Calculations on the aqueous cleavage of the Si-P bond of SiH2(OH)-PH2 (a cluster model of phosphorus-doped silicon) by acid hydrolysis with H3O⁺ (3 further explicit waters, etchant at 1 mol/L, direct path with no adduct) with ωB97M-V/C-PCM//B3LYP-D4 (remark: this method missed its lab check; probably too high, as the hydronium must stay beside the bond) yield a Gibbs energy of the reactant complex relative to the separated reactants (25 °C) of 38.2 kJ/mol, a Gibbs energy of the first transition state relative to the separated reactants (H transfer, 25 °C) of 73.6 kJ/mol, a Gibbs energy of the intermediate relative to the separated reactants (with the bond whole, 25 °C) of 48.4 kJ/mol and a Gibbs energy of the product complex relative to the separated reactants (25 °C) of -40.6 kJ/mol. Calculations on an O atom (neighbours Zn at 1.92 Å (which has 4 O), Zn at 1.97 Å (4 O), Zn at 1.99 Å (4 O), In at 2.22 Å (6 O); 3.55 Å from the defect) at an O vacancy (charge 0; the missing O was bonded to 4 Zn; nearest metals Zn at 1.6 Å, Zn at 1.7 Å, Zn at 1.8 Å, Zn at 2.4 Å and Zn at 3.4 Å) in amorphous In-Zn-O with In:Zn = 1:2 (smeared by 1 eV, energy axis anchored to the peak position measured for ZnO) with LAK with a full core hole on r²SCAN geometries (remark: not checked against measurements; a learned potential made the glass) yield a peak cross-section of the O K-edge absorption (1st of 3 peaks) of 0.99 Mb, a peak cross-section of the O K-edge absorption (2nd of 3 peaks) of 0.83 Mb and a peak cross-section of the O K-edge absorption (3rd of 3 peaks) of 0.73 Mb. Calculations on the reaction Al-O + H2S → Al-SH + H-O of one molecule with one Al-O bond in amorphous LaAlO3 (at one 1.76 Å bond picked as typical, with the attacked Al bonded to 4 O, and the leaving O to 2 Al and 1 La at angles of 120° and 134° to the bond) with PBE0-D3(BJ) on r²SCAN+rVV10 geometries (remark: the same calculation in r2SCAN+rVV10 missed its lab check on reaction energies; a learned potential made the glass; other bonds change too; the search is unsure in glasses with a metal; the molecule falls apart with no barrier; the attacked bond doesn't fully break) yield a reaction energy (from the free gas and the empty glass, negative if favourable) of 1.79 eV. Calculations on a surface F atom (bonded to Ga, and to Hf of the adsorbate; level with the adsorbate-free surface's top heavy atom) beside reacted HfCl4 (turned into Cl4FHf (with F from the slab, on F and Ga)) on GaN(10-10), with one F on each top Ga and one H on each top N (coverage 1.01 per nm²) with r²SCAN on r²SCAN+rVV10 geometries (remark: other products may be lower) yield a Bader charge of F (ground state) of -0.77 e and a Bader charge of F (with the core hole, counting its charge) of -0.03 e. With PBEsol on HSE06 geometries, we obtain for a nitrogen–aluminum defect pair (N_O–Al_Zr) in monoclinic ZrO2 (charge -1, spin 1/2, on the O site with 3 Zr at a mean 2.09 Å, about C1 symmetry, nucleus: Al with 5 O at 1.86 to 2.10 Å and 1 N at 2.00 Å, part of the defect, 2.0 Å from the atom with the most spin) (remark: this charge is never the stable one; the isotropic part lacks core polarization) an isotropic ²⁷Al hyperfine coupling a of -31.7 MHz and an axial ²⁷Al hyperfine coupling b (A∥ = a + 2b) of 0.69 MHz. With DFT (PBEsol), we obtain for the band of the C-O stretch of CO bonded to Ni and Ru (2 modes per cell) at the reacting site after the step Ni(CO)4 → Ni(CO)3* + CO* on clean Ru(0001) surface (computational cell 1.0 nm² in area) (remark: the product may have lower forms) a mean length of the stretching bonds of 1.175 Å. Calculations on layered hexagonal (held flat) AlN with Sr on 12.5% of the cation sites and Hf on 12.5% of the cation sites (stress-free, one quasi-random Al36Sr6Hf6N48 cell) with HSE06 on r²SCAN+rVV10 geometries (remark: this method missed its lab check) yield a theoretical band gap (counting any defect levels) of 3.17 eV. With r2SCAN meta-GGA, we obtain for SiO2 (P3121) (α-quartz structure, (01-11)[-12-1-3] shear, all other stress components relaxed) (remark: the indices depend on the axes' setting, which may be turned 180° about c from the usual one) a shortest Si-O distance (among the unstrained crystal's neighbours, at the first peak of stress) of 1.6 Å and a longest Si-O distance (among the unstrained crystal's neighbours, at the first peak of stress) of 1.66 Å. With HSE06 hybrid DFT, we obtain for chromium substituting for aluminum (Cr_Al) in zincblende AlAs (F-43m) (global-minimum configuration found for each charge state) (remark: not checked against measurements) a lowest principal value of the elastic dipole (positive if it expands the crystal) (charge -1, Fermi level at the valence band top) of -0.5 eV, a middle principal value of the elastic dipole (positive if it expands the crystal) (charge -1, Fermi level at the valence band top) of 3.7 eV and a highest principal value of the elastic dipole (positive if it expands the crystal) (charge -1, Fermi level at the valence band top) of 3.7 eV. Calculations on [Au(C3H3N2)2]⁻ dissolved in water (linear, singlet, ligand bound by 2 ring N; ligand, in any protonation state: pyrazole) with ωB97M-V/SMD//B3LYP-D4 with no outer waters yield an intrinsic atomic orbital charge on Au of 0.43 e and a mean intrinsic atomic orbital charge per pyrazole ligand of -0.72 e. With HISS, we obtain for an In dangling bond (backed by two P and one O) with added OH near the interface of HfO2 on In-terminated InP(001) (depth 1.0 Å in InP from interface 2, between its lower cation-terminated (001) face and HfO2) (remark: one site in one model; shallow levels aren't counted; a lower structure may be missing; the passivant also bonds to other atoms; its depth differs with its charge) a stable charge across the gap of InP of 0.00 e. Calculations on Sn_2 adsorbed on pristine β-Si3N4(0001) (best structure from the search, no reaction with the substrate) with rev-vdW-DF2 (remark: the same calculation in r2SCAN+rVV10 missed its lab check; the program warned about an electronic state; the surface is metastable, as it has a lower form) yield a binding energy per atom against free atoms (positive if bound) of 4.18 eV. With r²SCAN ΔSCF on r²SCAN+rVV10 geometries, we obtain for a C atom (bonded to 2 H, N and C; C-N 1.45 Å, C-C 1.53 Å) of intact adsorbed Hf(NEtMe)4 on bare TiN (100) substrate (adsorption density 0.56 nm⁻²) (remark: its lab check passed, but had no case like this; the hole is probably overscreened in this small cell; a charge-transfer final state, so the main line may lie higher) a core-level C 1s binding energy (from the Fermi level, calibrated to one measured line) of 287.02 eV. Calculations on Na at the Σ5 (210)[001] symmetric tilt grain boundary in bcc Mo (most stable site, one solute atom per 0.89 nm²) with r2SCAN meta-GGA yield a shortest Na-Mo distance from the solute of 2.88 Å, a Bader charge of the Na solute of 0.73 e and a Voronoi volume of the Na solute of 19.5 Å³. Calculations on the reaction CH3(g) + H* → CH4(g) (abstraction by a radical) at a surface Si atom on H-covered Si(001)-2×1 (2.36 nm² cell) with transition-state theory on HSE06-D3(BJ)//r²SCAN+rVV10 with a CCSD(T) cluster correction (remark: r2SCAN+rVV10 missed its lab check on barriers) yield a log10 of the rate of crossing the barrier in s⁻¹ (from the gas at 1 Torr, per free site, 400 °C) of 3.6, a log10 of the rate of crossing the barrier in s⁻¹ (from the gas at 1 Torr, per free site, 600 °C) of 3.9, a log10 of the rate of crossing the barrier in s⁻¹ (from the gas at 1 Torr, per free site, 800 °C) of 4.1 and a log10 of the rate of crossing the barrier in s⁻¹ (from the gas at 1 Torr, per free site, 1000 °C) of 4.3. Calculations on the gas-phase dissociative electron attachment e⁻ + Y(NH2)(OiPr)2 → Y(NH2)(OiPr)⁻ + OiPr with B2GP-PLYP-D3(BJ)//ωB97X-D3(BJ) (remark: not checked against measurements) yield a thermochemical threshold energy at 0 K of 4.18 eV.